compound	symmetry	case	method	remark	result
Sc5FeZn4	P4/mmm	-	DFT-PBEsol	-	density of states within about 0.2 eV of the Fermi level 0.848 states/eV per atom; shear modulus (Hill average) 46.10 GPa; Young's modulus (Hill average) 118.3 GPa; elastic constant C11 139.2 GPa; elastic constant C12 64.53 GPa; elastic constant C13 73.62 GPa
pyrochlore calcium pyrotantalate	-	iron dopant on a tantalum site, 1 in 8	PBEsol0	doubtful	calculated widest gap near the Fermi level 1.236 eV
orthorhombic ordered Mg0.4Zn0.6S(1 0 0) surface	Imm2	5.8 Å film	DFT-r2SCAN	-	electron affinity 3.0 eV
InAlAsSb	R3m	(11-20) surface, 8.6 Å film	DFT-PBEsol	-	surface energy 0.5 J/m²
cubic AgS2	Pa-3	neutral silver-site vacancy, 24-atom cell	DFT-HSE06	-	density of states within about 0.4 eV of the Fermi level 0.343 states/eV per atom
orthorhombic BaSn2Te3(1 1 0) surface	Pmc21	4.1 Å film	DFT-HSE06	-	electron affinity 3.2 eV
rhombohedral BiAs3	R-3m	-	HLE17	-	density of states within about 0.4 eV of the Fermi level 0.170 states/eV per atom
tetragonal Cu5SnAs	P4/mmm	-	DFT (LDA)	-	density of states within about 0.4 eV of the Fermi level 0.274 states/eV per atom
LaZn5Ga7	C2	neutral La-on-Ga antisite (next to 7 Ga, 1 La and 6 Zn), 26-atom cell	r2SCAN+SOC	-	density of states within about 0.4 eV of the Fermi level 0.362 states/eV per atom
trigonal Hf10Ga6C	P-31m	-	DFT-r2SCAN	-	formation energy -0.6 eV per atom
hexagonal Cr2MoVN4	P-6m2	-	PBEsol+DMFT	-	largest lasting moment of a d shell in the paramagnet 0.627 μB; largest instantaneous moment of a d shell 1.983 μB
tetragonal Pb4GeTe5(1 1 0) surface	I4	14.2 Å film	vdW-DF2	-	ionization energy 4.9 eV